Calculated properties

V4WCr [P4/mmm] by SevenNet-0 (machine-learned potential) -> cell volume per atom 13.4 Å^3/atom
Ru2CuAl3 [P3m1] by optB88-vdW -> cell volume per atom 14.5 Å^3/atom